Calculated properties

Compound	Space group	Case	Method	Result
Ta2Re	I4/mmm, #139	-	MS-PBEl	average volume per atom 16.5 Å³/atom
Cu2Ag6In	Immm, #71	-	r²SCAN	formation enthalpy 0.06 eV/atom
Cs3FeO4	I4/mmm, #139	-	r²SCAN	average volume per atom 22.9 Å³/atom
montroydite (mercuric oxide)	Pnma, #62	biaxially strained by -2.4% in the (010) plane	r²SCAN+D3(BJ)	computed min. direct gap 1.964 eV